Calculated properties

When BaCuO4Pb (I4mm) (+2.25% biaxial strain in the (100) plane, other dimensions held) is calculated with PBEsol, the D(E) averaged from about 0.2 eV below to about 0.2 eV above EF is 0.428 states/eV per atom and the elastic strain energy is 7.670 meV atom⁻¹.
We ran LDA on VPtTe4 (P2/m) (+1.5% uniaxial strain along [001]) and found that its D(E) averaged from about 0.2 eV below to about 0.2 eV above EF is 0.642 states/eV per atom, its spin polarization ratio near the Fermi energy is 52.07 % and its largest atomic spin magnetic moment is 1.613 μB.
We ran r2SCAN on Ti3MoN2 (Imm2) (-1% biaxial strain in the (001) plane) and found that its D(E) averaged from about 0.2 eV below to about 0.2 eV above EF is 0.634 states/eV per atom.
We ran r2SCAN on OSTa (Cmmm) (at 8 GPa) and found that its D(E) averaged from about 0.2 eV below to about 0.2 eV above EF is 0.403 states/eV per atom.
When HfN (P-6m2) (at 5 GPa) is calculated with LDA, the D(E) averaged from about 0.2 eV below to about 0.2 eV above EF is 0.727 states/eV per atom.
We ran PBEsol on As3Ca2In3 (P4mm) (+1% uniaxial strain along [110]) and found that its D(E) averaged from about 0.2 eV below to about 0.2 eV above EF is 0.284 states/eV per atom, its elastic strain energy is 0.399 meV atom⁻¹ and its uniaxial stress (tension positive) is 0.587 GPa.
When BiLiS3 (R-3c) is calculated with PBE, the D(E) averaged from about 0.2 eV below to about 0.2 eV above EF is 0.983 states/eV per atom.
When GeIr4Si3 (R3) (on the lattice of Co4GeSi3) is calculated with PBEsol (remark: doubtful), the D(E) averaged from about 0.2 eV below to about 0.2 eV above EF is 0.069 states/eV per atom.
When Co2Pt2SbSn (R3m) is calculated with PBEsol, the D(E) averaged from about 0.2 eV below to about 0.2 eV above EF is 1.535 states/eV per atom, the spin polarization ratio near the Fermi energy is -70.80 % and the largest atomic spin magnetic moment is 1.719 μB.
We ran PBE on face-centered cubic Ag and found that its D(E) averaged from about 0.2 eV below to about 0.2 eV above EF is 0.274 states/eV per atom, its average electron speed at the Fermi level is 13.95 10⁵ m/s, its Hill-averaged shear modulus GH is 27.51 GPa, its VRH Young's modulus is 74.96 GPa, its C11 is 110.5 GPa and its C12 is 80.88 GPa. In experiments on it, the shear modulus is 28 GPa (single crystal), the Young's modulus is 80 GPa (fcc), the C11 is 124 GPa (A1, single crystal, 298 K, adiabatic) and the C12 is 90.7 GPa (fcc, single crystal, 298 K, adiabatic).
When CGe4Si3Sn2 (Imm2) (+2% biaxial strain in the (001) plane, other dimensions held) is calculated with vdW-DF, the D(E) averaged from about 0.2 eV below to about 0.2 eV above EF is 0.117 states/eV per atom, the elastic strain energy is 7.829 meV atom⁻¹ and the mean in-plane normal stress in the tension-positive convention is 2.523 GPa.
We ran r²SCAN+rVV10 on TiMoS3Te (P3m1) (on the lattice of ZrMoS3Te) and found that its D(E) averaged from about 0.2 eV below to about 0.2 eV above EF is 0.448 states/eV per atom.
When C3Si2Ta (P3m1) (-1% biaxial strain in the (0001) plane) is calculated with LDA, the D(E) averaged from about 0.2 eV below to about 0.2 eV above EF is 0.438 states/eV per atom.
When CdEuSTe (R3m) is calculated with PBE (remark: doubtful), the D(E) averaged from about 0.2 eV below to about 0.2 eV above EF is 0.357 states/eV per atom and the spin polarization ratio near the Fermi energy is 78.39 %.
We ran vdW-DF-cx on TiVSi2 (Immm) (+3% uniaxial strain along [001]) and found that its D(E) averaged from about 0.2 eV below to about 0.2 eV above EF is 0.634 states/eV per atom and its average electron speed at the Fermi level is 4.094 10⁵ m/s.
When BaCCo2N (Fmmm) is calculated with PBEsol, the D(E) averaged from about 0.2 eV below to about 0.2 eV above EF is 0.547 states/eV per atom.